According to r2SCAN meta-GGA, infinite-layer CuSrO$_{2}$ (P4/mmm, #123) has a largest magnetic moment from the spin density integrated over an atomic sphere of 0.46 Bohr magnetons.

At the r²SCAN+U+rVV10 level, InFe$_{2}$Br$_{8}$ (Cm, #8) shows a largest magnetic moment from the spin density integrated over an atomic sphere of 3.85 Bohr magnetons.